Calculated properties

DD-r2SCAN predicts that P on O's site in wurtzite ZnO in P63mc (net spin 1 μB at charge +4 and 0 μB at charge +3) (remark: it has rearranged away from the named sites; one charge is never the lowest (negative U); the same atoms are lower as another defect; an unsure charge correction; one vibration describes it poorly; such values missed their lab check) has a Huang–Rhys factor for lattice relaxation after the charge-state change +3 → +4, evaluated in charge state +4 of 86, an effective phonon energy ħΩ in charge state +4, along the +4/+3 configuration coordinate of 11 meV, a Huang–Rhys factor for lattice relaxation after the charge-state change +4 → +3, evaluated in charge state +3 of 57, an effective phonon energy ħΩ in charge state +3, along the +4/+3 configuration coordinate of 18 meV and an emission bandwidth at 0 K for electron capture by a center of charge +4 of 0.30 eV. DFT (PBEsol) gives a single Ni adatom at an A step (with a square microfacet) of Pt(111) (remark: the same calculation in r2SCAN+rVV10 missed its lab check on metal adatoms) an E$_{ads}$(step foot) relative to the gas-phase atom (negative = exothermic) of -5.257 eV. PBEsol ΔSCF on r2SCAN+rVV10 geometries gives a surface Ti atom (bonded to 5 O, and to Br of the adsorbate; 0.8 Å below the adsorbate-free surface's top heavy atom) beside intact adsorbed HBr on TiO$_2$(101) (anatase, clean surface) (coverage 0.86 per nm²) (remark: its lab check passed, but had no case like this; its calibration, in a metal, may not carry over; at best metastable, as a reacted form is lower; less sure for a transition metal in a compound) a Ti 2p3/2 core ionization energy (relative to the vacuum level of the surface with no adsorbate, calibrated using one experimental peak) of 462.91 eV. HSE06-D3(BJ)//r2SCAN+rVV10 predicts that the reaction SiH2Cl2(g) → SiH2Cl* + Cl* (dissociative adsorption) at two top atoms that face each other across a trough (bare Si and bare Si) on otherwise H-terminated Si(110) (1.25 nm² cell) (remark: not checked against measurements) has a ΔE$_{ads}$ before reaction (negative if bound) of -0.44 eV and a reaction energy relative to the separated reactants of -2.54 eV. r2SCAN meta-GGA gives a Ga atom (with a share of the trapped electrons; neighbours O at 1.83, 1.86 and 1.91 Å; nearest metal Zn at 2.49 Å; 1.57 Å from the defect) at an O vacancy (charge 0; the missing O was bonded to 2 Ga and 1 Zn; nearest metals Ga at 1.5 Å, Ga at 1.6 Å, Zn at 1.6 Å, Zn at 3.7 Å and Ga at 3.8 Å) in non-crystalline Ga-Zn oxide of metal composition Ga:Zn = 2:1 (remark: a learned potential made the glass) a s-electron gain inside the atomic sphere vs. the same atom with no defect of 0.06. RPBE on rescaled r2SCAN geometries gives an unsupported Ø 1.23 nm nanowire with [001] axial orientation, made of titanium disilicide in Cmcm (30 atoms per repeat, as Ti10Si20, 300 K, current along the wire) (remark: not checked against measurements) a ballistic conductance at -0.2 eV relative to the Fermi level of 4.48 G₀, a ballistic conductance at -0.1 eV relative to the Fermi level of 4.26 G₀, a ballistic conductance at +0.1 eV relative to the Fermi level of 6.81 G₀ and a ballistic conductance at +0.2 eV relative to the Fermi level of 6.16 G₀. HISS + transition-state theory with a kT/h prefactor gives an unsaturated bond on a Ge atom bonded to three other Ge atoms, close to the interface of GeO$_2$ on Ge(001) (1.5 Å into the Ge from interface 2, total charge 0, reaction: Ge-H + H2O → Ge-OH + H2) (remark: one path at one site in one model; the products have a lower arrangement; not checked against measurements) a log10 of the reverse-reaction rate per second with zero-point vibrational energy correction, 125 °C of -9.0 and a log10 of the reverse-reaction rate per second with zero-point vibrational energy correction, 400 °C of 0.2. r2SCAN ΔSCF on r2SCAN+rVV10 geometries gives a surface Ta atom (bonded to 10 Ta, and to 6 C of the adsorbate; 0.2 Å above the adsorbate-free surface's top heavy atom) beside intact adsorbed aniline on adsorbate-free Ta (110) facet (coverage 0.81 per nm²) (remark: its lab check passed, but had no case like this) a Ta 4f7/2 binding energy (referenced to the Fermi level, calibrated to one measured line) of 22.72 eV, a Ta 4f7/2 BE shift from the substrate signal of 1.15 eV, an initial-state contribution to the Ta 4f7/2 core-level shift relative to the substrate peak of 1.06 eV and a Ta 4f7/2 core-level shift from the substrate line (final-state part only) of 0.09 eV. rev-vdW-DF2 gives the surface reaction NH* + O* → OH* + N* on the Al-terminated NiAl(100) surface a r(N···H) of the scissile bond in the transition structure of 1.75 Å, a H-O bond length in the transition state (forming bond) of 1.01 Å, a ν‡ (magnitude of the imaginary frequency, fixed slab) of 116 cm-1, a Q$_{ads}$^TS (Bader, net) of -2.95 e and a ΔZPE‡ (forward) of -0.02 eV. transition-state theory with Eckart tunneling on PBE0-D3(BJ)//ωB97X-D3(BJ) gives the gas-phase reaction Rh(Me-amd)(CO)$_2$ + Cl → Rh(CH$_3$NC(CH$_2$)NCH$_3$)(CO)$_2$ + HCl (Me-amd: N,N'-dimethylacetamidinate) (remark: not checked against measurements; overstated, as the saddle lies below the reactants; the pair may be trapped as a complex) a decadic logarithm of the reaction rate constant in cm³ per molecule per second at 100 °C in the high-pressure limit of -9.4, a decadic logarithm of the reaction rate constant in cm³ per molecule per second at 200 °C in the high-pressure limit of -9.4, a decadic logarithm of the reaction rate constant in cm³ per molecule per second at 300 °C in the high-pressure limit of -9.4 and a decadic logarithm of the reaction rate constant in cm³ per molecule per second at 400 °C in the high-pressure limit of -9.5. r2SCAN meta-GGA predicts that grain-boundary diffusion of Ta in the fcc Rh Σ5 (001) twist boundary (remark: this method missed its lab check) has a relative stability of substitutional Ta (energy above the lowest-energy Ta state there) of 0.00 eV, an energy of the Ta_Rh–v_Rh pair above the most favourable Ta configuration there of 1.25 eV and an energy of the Ta interstitial/interstitialcy relative to the lowest-energy Ta configuration there of 1.69 eV. r2SCAN-D4/SMD//B3LYP-D4 predicts that the aqueous cleavage of the B-N bond of B(NH2)2-NHB(NH2)2 (a cluster model of boron nitride) by F⁻ (3 further explicit waters, etchant at 1 mol/L, associative path) (remark: this method missed its lab check; the change with temperature is unreliable) has a log₁₀(k$_{TST}$/s⁻¹) per bond (80 °C, [etchant] = 1 M) of -5.1. optB88-vdW//rev-vdW-DF2 predicts that SiH$_2$Cl$_2$* → SiH$_2$Cl* + Cl* on Si-terminated tetragonal WSi$_2$(112) with 14.5 preadsorbed Si atoms/nm² (1.24 nm² cell) (remark: not checked against measurements; the surface itself rearranges; the layer rearranges into a lower form than its reference; an adsorbed state may be short-lived; the search may have missed a lower arrangement of the layer) has a reaction energy relative to isolated adsorbed species, without coadsorbate interactions of -1.66 eV. LAK on r2SCAN geometries gives an O atom (bonded to 4 Zn; 3.30 Å from the defect) at interstitial H (charge -1; as H on metal; nearest metals Ga at 1.6 Å, Ga at 2.5 Å, Zn at 2.7 Å, Ga at 2.8 Å and Zn at 3.0 Å) in non-crystalline Ga-Zn oxide of metal composition Ga:Zn = 1:1 (remark: such values missed their lab check; a learned potential made the glass; usually not the lowest form at this charge; includes a lasting rearrangement of the glass) a ¹⁷O NMR quadrupolar coupling parameter C_Q of 1.52 MHz. DLPNO-CCSD(T)/CBS//B3LYP-D4 plus ωB97M-V/SMD solvation gives the reaction of S(O)$_2$(OH)(OOH) with SiH$_3$(GeH$_3$) in water to give H$_2$SO$_4$ and SiH$_3$(OGeH$_3$) (undissociated molecules at 1 mol/L in pure water, no explicit solvent) (remark: checked against only a few measurements) a Δ$_r$G(25 °C) of -453.9 kJ/mol. RPBE on rescaled r2SCAN geometries predicts that F$_{\mathrm{i}}$ in nickel disilicide in Fm$\bar{3}$m (most stable site, F next to 8 Si and 6 Ni, F taken from HF with release of H2) (remark: not checked against measurements) has a solution energy without ZPE correction of 2.65 eV and a ZPE-corrected solution energy (ZPE from r2SCAN) of 2.58 eV. HSE06 hybrid DFT predicts that the (O$_{\mathrm{N}}$–Va$_{\mathrm{B}}$) defect complex in c-boron nitride (charge +1, spin 3/2, about C3v symmetry, nucleus: N with 4 B at 1.56 to 1.57 Å, 2.41 Å from the atom with the most spin, mean of 6 alike) (remark: a state with opposed spins is lower; not HSE06's ground state) has an isotropic ¹⁴N hfcc of 2.65 MHz, a nitrogen-14 anisotropic hyperfine parameter (A∥ − a)/2 of 1.13 MHz, a ¹⁴N nuclear quadrupole coupling constant of 0.42 MHz, a quadrupole asymmetry parameter of 0.04, a site spin magnetisation (Voronoi-cell integration) of 0.052 electrons and a net s-electron spin within the atom's projector augmented-wave sphere of 0.004 electrons. ωB97X-D3(BJ) predicts that the gas-phase reaction Hf(CH3O)(MeCp)2(CH3) + Si(NH2)4 → Hf(CH3O)(MeCp)(CH3)(NH2) + Si(NH2)3(cyclo[C(CH3)CHCHCHCH]) (second reactant: a molecular model of an amino group; surface modeled: silicon nitride) (remark: another of the model's groups binds in the highest saddle, which may lie too low) has a Δ‡S at 298 K and 1 bar (singlet PES, referenced to separated reactants) of -213.6 J/(mol K) and a change in zero-point energy on going from the free reactants to the singlet transition state of 11.0 kJ/mol. PBEsol ΔSCF on r2SCAN+rVV10 geometries gives a surface Ga atom (bonded to 4 O, and to O of the adsorbate; 1.9 Å below the adsorbate-free surface's top heavy atom) beside the adsorbed product of the step OH* + EtOH → OEt* + H2O on hydroxylated β-Ga$_2$O$_3$(010) (5.8 terminal OH/nm², 5.8 bridging OH/nm²) (coverage 0.73 per nm²) (remark: its lab check passed, but had no case like this; its calibration, in a metal, may not carry over; the product may have lower forms) a Ga 2p3/2 core ionization energy (relative to the vacuum level of the surface with no adsorbate, calibrated using one experimental peak) of 1122.32 eV. PBE0-D3(BJ)/SMD//B3LYP-D4 predicts that aqueous Ge–Ge bond scission in the Ge model cluster Ge(OH)F$_2$–GeH$_3$ by HF (3 further explicit waters, etchant at 1 mol/L, an alternative to the lowest path found, associative path) (remark: this method missed its lab check; ωB97M-V's barriers for Ge and SiGe are far above those from measured etch rates) has a largest free energy barrier at 25 °C measured from the reactants or any preceding minimum of 200.8 kJ/mol. DFT (PBEsol) predicts that the band of the antisymmetric Hf-Cl stretch of Cl bonded to Hf (one mode per cell) at the reacting site after the step Hf-O-H* + HfCl4 → Hf-O-HfCl3* + HCl (earlier: HfCl4 binds at O-H and loses Cl as HCl, then H2O replaces the grafted group's Cl with OH, releasing HCl (three times)) on α-cristobalite SiO$_2$(101) surface with 4.9 single silanol groups per nm² (1.6 nm² cell) (remark: the product may have lower forms) has an average length of the stretching bonds of 2.402 Å. PBEsol on HSE06 geometries predicts that N on O's site next to interstitial F in monoclinic ZrO2 in P21/c (charge -1, spin 1/2, on the O site with 3 Zr at a mean 2.09 Å, about C1 symmetry, nucleus: O with 3 Zr at 2.05 to 2.11 Å, 2.45 Å from the atom with the most spin) (remark: this charge is never the stable one; the sign means little, as η is near 1) has a quadrupolar coupling constant χ of oxygen-17 of 0.68 MHz. r2SCAN meta-GGA gives B diffusion along the coincidence interface of Ru(0001) with Ta-terminated WC-type TaN(0001) (matched at 16:13 surface cells, rotated by 13.9°, TaN strained by 2.2% and 2.2%) (remark: this method missed its lab check; an idealized interface) a segregation energy from the Ru lattice interior, most stable bulk site as reference (negative = stable segregation) of -1.74 eV. r2SCAN meta-GGA predicts that an O atom (bonded to 3 In; 1.73 Å from the defect) at interstitial H (charge -1; as a hydroxyl; nearest metals Zn at 2.4 Å, In at 2.8 Å, In at 2.9 Å, In at 3.0 Å and In at 3.1 Å) in non-crystalline In-Zn oxide of metal composition In:Zn = 2:1 (remark: such values missed their lab check; a learned potential made the glass; metals trap two of the electrons, and in HSE06 such forms are almost never as stable as charge +1; the sign means little, as η is near 1) has a ¹⁷O NMR quadrupolar coupling parameter C_Q of 2.15 MHz and a η (EFG) of 0.91.